DFT results

DFT-PBE run on Ga2Al2P3As (Cm), (010) surface plane, 3.9 Å thin film finished: E_vac − E_VBM = 5.80 eV
DFT-PBEsol run on GaAl2As3 (I-4m2), (100) surface plane, 6.0 Å thin film finished: E_vac − E_VBM = 5.27 eV
DFT-PBE run on Au3Cu (P4/mmm), In_Au defect (site 1 of 2), +1.5% (001) epitaxial strain, dopant fraction 1/24 finished: DOS near EF (about ±0.4 eV) = 0.302 states/eV per atom
DFT-PBEsol run on Y2AlGaO6 (R3) finished: Hill shear modulus = 86.38 GPa, VRH Young's modulus = 217.5 GPa, elastic constant C11 = 347.1 GPa, elastic constant C12 = 163.7 GPa, elastic constant C13 = 80.79 GPa, elastic constant C33 = 157.9 GPa